Simulation summary

Mn occupying Si sites at the (211) twin boundary of C11b MoSi2, substituting for Si 3.4 Å from the boundary plane, one solute atom per 0.85 nm² by r2SCAN meta-GGA (remark: not checked against measurements) => segregation energy from a substitutional site in bulk MoSi2 (negative if bound) 0.03 eV
substitutional Cu on an Mo site at the coincidence interface between tetragonal MoSi2(110) and O-terminated α-quartz SiO2(0001), one solute atom per 1.59 nm², matched at 9:7 surface cells, rotated by 19°, SiO2 strained by 4.4% and 4% by RPBE (remark: not checked against measurements; an idealized interface, with no sites tried inside the SiO2; the partner has distorted) => segregation energy from a substitutional site in bulk MoSi2 (negative if bound) (most stable site) -3.02 eV